clean W(110) surface, reaction [C8H18O3P]H* + MoCl5 → [C8H18O3P]MoCl4* + HCl at a full inhibitor layer of octylphosphonic acid (bound by OctPO3H2 → PC8H18O3* + ½ H2; 5.4 per nm²), 1.48 nm² cell by rev-vdW-DF2//r2SCAN+rVV10 (remark: not checked against measurements; from a constrained structure, not a true saddle) -> saddle-point energy relative to the isolated reactants 2.25 eV
SiOCH, modeled as methylated amorphous SiO$_{2}$ with 2.8 Si-CH$_{3}$ and 1.4 OH per nm², reaction O-H* + Mn(EtCp)2 → O-Mn(EtCp)* + EtCpH (Mn(EtCp)2 = bis(ethylcyclopentadienyl)manganese), 1.45 nm² cell by HSE06-D3(BJ)//r2SCAN+rVV10 (remark: not checked against measurements; one patch of a glass that a learned potential made; the slab may have a lower form) -> reaction energy for desorption of the gaseous product 0.93 eV
a-HfO$_{2}$ slab with 6.7 surface OH per nm², dimethylbis(methylcyclopentadienyl)hafnium adsorbed on a full inhibitor layer of acetylacetone (enol) (bound by Hacac + OH* → C5H7O2* + H2O; 3.3 per nm²), less one molecule per cell,, 1.19 nm² cell by rev-vdW-DF2//r2SCAN+rVV10 (remark: not checked against measurements; one patch of a glass that a learned potential made) -> energy of molecular adsorption, with negative values meaning bound -0.63 eV
pristine TiN(100), reaction CCTBA → Co2(CO)6* + C6H10* (CCTBA = dicobalt hexacarbonyl tert-butylacetylene) at a full inhibitor layer of aniline (bound by aniline → C6H6N* + ½ H2; 4.5 per nm²), less one molecule per cell,, 1.78 nm² cell, gas at 10 Pa by transition-state theory on r2SCAN+rVV10 (remark: not checked against measurements; from a constrained structure, not a true saddle; its electronic state is in doubt; the final products' energy is unknown; the inhibitors move aside, over an unknown barrier; with estimated vibrations) -> log10(r$_{net}$ / s⁻¹) per site at 150 °C, competing reactions neglected -54.1, log10(r$_{net}$ / s⁻¹) per site at 250 °C, competing reactions neglected -44.2, log10(r$_{net}$ / s⁻¹) per site at 350 °C, competing reactions neglected -37.4